crystal	space group	theory	G_VRH [GPa]	VRH Young's modulus [GPa]	C11 [GPa]	C12 [GPa]	C13 [GPa]	C33 [GPa]
Ni2 V1 Zn1	P4/mmm	PET-OMat-S (machine-learned potential)	75.64	197.4	281.4	91.86	132.8	237.6